Simulation summary

When a Si atom (in Cl2Si; bonded to 2 Cl, and to 4 W of the surface) of reacted Si2Cl6 (split into ClSi (on W), Cl2Si (on W) and 3 × Cl (on W)) on bare W(110) (coverage 0.88 per nm²) is calculated with RPBE ΔSCF on r²SCAN+rVV10 geometries (remark: its lab check passed, but had no case like this; other products may be lower), the Fermi-referenced Si 2p3/2 XPS binding energy calibrated to a single measured peak is 100.17 eV.
We ran TASK on r²SCAN geometries on 3C-SiC (space group F-43m) doped with 1.5×10²¹ cm⁻³ Te occupying 3.12% of the C sites (non-SOC calculation, ordered array of neutral impurities, host at its undoped r2SCAN lattice constants) (remark: not checked against measurements) and found that its energy shift upon doping of the lowest component of the split valence band maximum is -0.811 eV, its VBM spectral weight (lowest split component) is 10 %, its doping shift ΔE_v of the second-lowest-energy component of the split VB edge is 0.060 eV and its spectral weight of the second-lowest sublevel of the split valence band edge is 88 %.
We ran a collision-limit estimate on r²SCAN-D4//PBE0-D3(BJ) on the gas-phase reaction [Ti(CF3)4]2 → 2 Ti(CF3)4 (remark: not checked against measurements; the functionals disagree widely; a species has a lower, rearranged form) and found that its log10 of the upper limit to the high-pressure-limit rate constant (s⁻¹) at 200 °C is 1.7, its log10 of the upper limit to the high-pressure-limit rate constant (s⁻¹) at 300 °C is 5.2 and its log10 of the upper limit to the high-pressure-limit rate constant (s⁻¹) at 400 °C is 7.6.
We ran RPBE//rev-vdW-DF2 on CH₃CH₂OH adsorbed on the Ir(111) surface precovered with 11.6 × 10^14 F atoms/cm² (cell cross-section 1.03 nm^2) (remark: the same calculation in rev-vdW-DF2 missed its lab check on clean surfaces) and found that its E_ads (negative if bound) is -0.83 eV and its ΔE_ads relative to the clean surface (positive = weaker adsorption) is -0.87 eV.